Within r2SCAN meta-GGA, tetragonal Cd2SiS4 in I-42m is found to have a unit cell dimension a of 5.978 Å, a lattice constant c of 9.706 Å, a theoretical density of 3.650 g/cm³ and a mean distance to the closest neighbouring atom of 2.248 Å.